Calculated properties

Task: estimate the RPBE//rev-vdW-DF2 result for the conversion of adsorbed CCHCHCHCHO and adsorbed oxygen into adsorbed CCHCHCHCO and adsorbed OH on Ni(111) (remark: not checked against measurements).
Answer: ΔE_rxn (species adsorbed separately) -0.12 eV

Task: estimate the ωB97X-D3(BJ) result for gas-phase ligand exchange between WCl₆ and Al(C₂H₅)₃ to form W(C₂H₅)Cl₅ and Al(C₂H₅)₂Cl.
Answer: change in entropy from reactants to products at 298 K and 1 bar 23.7 J/(mol K) and ZPE contribution to the enthalpy of reaction 3.7 kJ mol⁻¹

Task: estimate the transition-state theory on rev-vdW-DF2//r²SCAN+rVV10 result for the reaction [C5H9O2]* + MoCl5 → Cl* + [C5H9O2]MoCl4* at a full inhibitor layer of pivalic acid (bound by tBuCOOH + OH* → C5H9O2* + H2O; 3.6 per nm²) on a-Al₂O₃ (7.2 OH/nm²) (1.11 nm² cell, gas at 10 Pa) (remark: not checked against measurements; from a constrained structure, not a true saddle; one patch of a glass that a learned potential made; the final products' energy is unknown; the slab has a lower form; with estimated vibrations).
Answer: log10 of the net turnover frequency in s⁻¹ at 250 °C, neglecting competing reactions -35.0, log10 of the net turnover frequency in s⁻¹ at 400 °C, neglecting competing reactions -27.7 and log10 of the net turnover frequency in s⁻¹ at 550 °C, neglecting competing reactions -23.1

Task: estimate the DFT (r2SCAN) result for the N-Li pair (NO–LiZn) in wurtzite zinc(II) oxide (charge -1, C3v symmetry, local vibrational mode: the 3rd highest of 4, degenerate, in a phonon gap) (remark: its lab check passed, but had no case like this).
Answer: Δω_harm (¹⁴N → ¹⁵N at the defect N) -5.2 cm^-1 and change in harmonic vibrational frequency on ¹⁸O labelling of one ¹⁶O lying 1.93 Å from the Li of the defect -5.9 cm^-1

Task: estimate the RPBE//r²SCAN+rVV10 result for the reaction SiH2(g) + CH3* → CH2(SiH3)* (insertion in a surface bond) at a surface C atom at a step's edge on otherwise H-covered 4H-SiC(0001) with bilayer steps (a neighbouring C bears H, 2.62 nm² cell) (remark: not checked against measurements).
Answer: Ea from the adsorbed state 1.01 eV and activation energy of the reverse reaction 2.56 eV

Task: estimate the scalar-relativistic Hartree-Fock result for an isolated pair of neutral In and Tl atoms (lowest electronic state found, head-on collision, by centre-of-mass energy) (remark: not checked against measurements; lacks spin-orbit coupling, which matters here).
Answer: classical turning point at 1 eV 2.343 Å, classical turning point at 3 eV 2.128 Å, classical turning point at 10 eV 1.849 Å, classical turning point at 30 eV 1.581 Å and classical turning point at 100 eV 1.293 Å

Q: What does hybrid DFT (HSE06) give for H interstitial near SiO₂ on polar-face 4H-SiC (0.3 Å into the amorphous SiO2 from interface 2, the C face, (000-1), of 4H-SiC against SiO2, bonded to 1 C + 1 Si at charge +1, bonded to 1 Si at charge -1) (remark: one site in one model; not converged with the cell's size; its depth differs with its charge; this method missed its lab check; includes rebonding)?
A: The Franck–Condon level for 0 → -1 above the valence band top of 4H-SiC is 3.88 eV, the relaxation energy after the vertical transition from charge 0 to -1 is 1.86 eV and the configuration-coordinate difference ΔQ between the 0 and -1 charge states is 13.5 amu^½ Å.

Task: estimate the ωB97M-V//r²SCAN+rVV10 result for the etch step *HfF4 + *O + HF(g) + H2O(g) → *HfF4-F + *O-H + H2O(g) (HF splitting its H-F bond over HfF4 and O, with H2O as the proton's relay) on amorphous HfO₂ with 6.7 F/nm² (at a site where one Hf atom starts bonded to O at 1.96, O at 2.03, O at 2.03, F at 2.16, F at 2.18, F at 2.25, F at 2.43 Å, 1.19 nm² cell) (remark: not checked against measurements; one patch of a glass that a learned potential made; one site of one small amorphous model; other bonds change too; the product isn't quite the equation's; the surface is metastable, as it has a lower form).
Answer: ΔE_rxn (separated reactants → separated products) -1.35 eV, final-state energy before desorption, relative to the separated reactants -1.88 eV and product desorption energy 0.53 eV

Q: What does B3LYP-D4/C-PCM give for the intermediate in the aqueous cleavage of the Si-Si bond of SiH2(OH)-SiH2SiH3 (a cluster model of silicon) by water (3 further explicit waters, in pure water, direct path with no adduct; at this point: with the bond broken and a new group on the center)?
A: The length of the Si–Si bond to the leaving group is 4.253 Å.

Q: What does r²SCAN+rVV10//rev-vdW-DF2 give for the surface reaction SiCl₃N(CH₃)₂(ad) → N(CH₃)₂(ad) + SiCl₃(ad) on Si-terminated TiSi₂(021) (C49 phase, axis order a < c < b) (remark: not checked against measurements)?
A: The ΔE_rxn (species adsorbed separately) is -0.87 eV.

Q: What does r²SCAN+rVV10 give for a free-standing (110) film of 5 cation layers cut from polar orthorhombic (Pca21) ZrO2 (polar axis c, bare) (remark: not checked against measurements)?
A: The surface formation energy (mean of both faces) is 1.98 J m⁻², the energy measured from that of the bulk P21/c monoclinic structure is 951.3 meV per cation, the energy of the parent bulk crystal relative to the bulk monoclinic (P21/c) phase is 34.8 meV per cation and the abs. face-to-face vacuum-level offset is 0.13 eV.

Q: What does scalar-relativistic LDA give for a neutral Ar atom interacting with a neutral Os atom in vacuum (lowest electronic state found, relative to the separate atoms) (remark: not checked against measurements)?
A: The E_int at R = 0.7 Å is 599.4 eV, the E_int at R = 0.8 Å is 360.4 eV and the E_int at R = 0.9 Å is 219.9 eV.

Task: estimate the DD-PBE0 on HSE06 geometries result for Ag incorporated on the Ga sublattice (AgGa) in InGaZnO₄ (indium gallium zinc oxide) (P2/m, #10) (Ga and Zn ordered in rows, charge -1, spin 1/2, about Cs symmetry, nucleus: O with 1 Ga at 1.82 Å, 2 Zn at 1.92 to 2.13 Å and 1 Ag at 2.22 Å, 2.22 Å from the atom with the most spin, mean of 2 alike).
Answer: isotropic hyperfine interaction with the oxygen-17 nucleus -27.3 MHz, ¹⁷O anisotropic hfi parameter (A∥ − a)/2 -11.3 MHz and Voronoi atomic spin population ρ 0.062 electrons

Task: estimate the transition-state theory on RPBE with r²SCAN+rVV10's prefactor result for a single Ru adatom on two layers of pseudomorphic Pt on Ru(0001) (remark: not checked against measurements; the adatom is metastable, as it's lower once it enters or rearranges the surface; the added element's arrangement is assumed; only a scale, as the barrier is under 3 kT).
Answer: rate constant k_hop(400 °C) per path, easiest direction 1.5e+11 s⁻¹

Q: What does B2GP-PLYP-D3(BJ)//ωB97X-D3(BJ) give for gaseous ZnH(NEt2) (name: (diethylamido)hydridozinc) (remark: not checked against measurements; the ion is at best metastable)?
A: The adiabatic electron affinity (EA_a) is -0.42 eV and the vertical detachment energy of the anion is 0.64 eV.

Task: estimate the r²SCAN molecular dynamics result for one impact of a neutral 15 eV He atom on W(100) without adsorbates (incident along the normal, on a line that passes 1.45 Å from W at the top and 1.70 Å from W at the top, slab at 0 K, depths below the host's highest atom, negative above it) (remark: one trajectory, not a mean).
Answer: rise in potential energy 17 fs into the simulation 13.53 eV, rise in potential energy 18.9 fs into the simulation 10.27 eV, rise in potential energy 27.5 fs into the simulation 4.00 eV, rise in potential energy 33.5 fs into the simulation 1.87 eV, rise in potential energy 41.7 fs into the simulation 0.99 eV and rise in potential energy 47 fs into the simulation 1.19 eV

Task: estimate the DFT (r2SCAN) result for an O atom (neighbours Ga at 1.92 Å (which has 4 O), Ga at 1.99 Å (4 O), Ga at 2.07 Å (5 O), Zn at 2.16 Å (4 O)) in In-Ga-Zn oxide (amorphous, 1:3:2 metal atomic ratio) (defect-free, quenched sample 5) (remark: not checked against measurements; a learned potential made the glass).
Answer: initial-state oxygen 1s core-electron binding energy minus its mean value in the film without defects 0.73 eV

Q: What does transition-state theory on r²SCAN+rVV10 give for the reaction O-H* + MoO2Br2 → O-MoOBr2(OH)* on amorphous TiO2 with 4.1 OH per nm² (1.46 nm² cell, gas at 10 Pa) (remark: this method missed its lab check on sticking probabilities; a higher saddle may lie on the way; an unconfirmed saddle; from a constrained structure, not a true saddle; one patch of a glass that a learned potential made; the product can fall back, so it assumes a further step that takes 1 s; with estimated vibrations)?
A: The log10 of the net turnover frequency in s⁻¹ at 150 °C, neglecting competing reactions is -0.6, the log10 of the net turnover frequency in s⁻¹ at 250 °C, neglecting competing reactions is -2.4, the log10 of the net turnover frequency in s⁻¹ at 350 °C, neglecting competing reactions is -4.3 and the log10 of the net turnover frequency in s⁻¹ at 450 °C, neglecting competing reactions is -5.7.

Q: What does PBEsol (partly with r²SCAN force constants) + T-matrix and Boltzmann transport give for substitutional Ag (AgC) in C (carbon) (Fd-3m, #227) (neutral, 3 unpaired electrons, 1e20 defects/cm³) (remark: the same calculation in r2SCAN missed its lab check; leaves out scattering by the defect's spin or reorientation; from a small supercell, whose images affect the defect strongly)?
A: The mean phonon-defect scattering rate τ⁻¹ at a frequency of 4 THz is 17 ns⁻¹, the mean phonon-defect scattering rate τ⁻¹ at a frequency of 6 THz is 440 ns⁻¹, the mean phonon-defect scattering rate τ⁻¹ at a frequency of 8 THz is 46 ns⁻¹, the mean phonon-defect scattering rate τ⁻¹ at a frequency of 12 THz is 48 ns⁻¹, the mean phonon-defect scattering rate τ⁻¹ at a frequency of 16 THz is 110 ns⁻¹ and the mean phonon-defect scattering rate τ⁻¹ at a frequency of 24 THz is 110 ns⁻¹.

Task: estimate the ωB97M-V//r²SCAN+rVV10 result for MoO2Cl2 adsorbed on a full inhibitor layer of methanesulfonic acid (bound by MeSO3H + NH2* → CH3SO3* + NH3; 3.4 per nm²) on amorphous Si₃N₄, surface groups: 4.3 NH₂/nm² + 4.3 NH/nm² (1.16 nm² cell) (remark: not checked against measurements; one patch of a glass that a learned potential made; the slab has a lower form).
Answer: adsorption energy for molecular (undissociated) adsorption, negative if favorable -0.86 eV

Q: What does r²SCAN+rVV10 give for the reaction Si-C + H2O → Si-OH + H-C of one molecule with one Si-C bond in hydrogenated amorphous silicon carbonitride (SiCN:H) with 21% H (modelled as Si46N32C26H28) (at one 1.92 Å bond picked for a low transition state, with the attacked Si bonded to 1 H, 1 N and 2 C, and the leaving C to 1 H and 3 Si at angles of 97°, 112° and 133° to the bond, at the transition state) (remark: the glass is a bond-switching model; other bonds change too)?
A: The imag. freq. (rest of host fixed) is 11 cm^-1, the separation between the Si under attack and the departing C is 2.69 Å, the d(Si–O) between the attacked atom and the O from the molecule is 1.67 Å, the distance between the O of the molecule and the transferred H is 0.99 Å and the C(leaving)–H(transferred) distance is 1.89 Å.

Task: estimate the r²SCAN + transition-state theory result for H at an interstitial site in amorphous In-Ga-Zn oxide (In:Ga:Zn = 3:2:1 at. ratio) (174-atom sample no. 2) (remark: a learned potential made the glass; the activation energy is too high, to judge by measurements).
Answer: Ea(D) of the defect (q = +1, 100–400 °C) 1.03 eV and log D0 (base 10, D0 in cm²/s) from the Arrhenius relation D = D0 exp(-Ea/kT), q = +1, 100 to 400 °C -1.9

Q: What does ωB97M-V//ωB97X-D3(BJ) give for the dissociation of Ti(GeH₃)Cl₃⁻ into Ti(GeH₃)Cl₂ and Cl⁻ in the gas phase (remark: not checked against measurements)?
A: The dissociation energy at 0 K is 3.42 eV.

Q: What does r²SCAN+rVV10 give for single-layer WSe₂ capped with one H-MoSTe layer (Te-Mo-S, S outermost) in AbA-CaC stacking order (sites lettered from the bottom, anions in capitals, strained to a common lattice) (remark: not checked against measurements)?
A: The theoretical band gap is 0.93 eV.